Ga₂AgZr (P4/mmm), external pressure of 3 GPa by HSE06 → volume 17 Å3/atom
CaSe₃ (Pc) by MS-PBEl → volume 27 Å3/atom
AgCsPo (P4/nmm) by LDA → volume 35 Å3/atom
Zn₂Ag₄ScYSr₂ (C222) by AM05 → volume 24 Å3/atom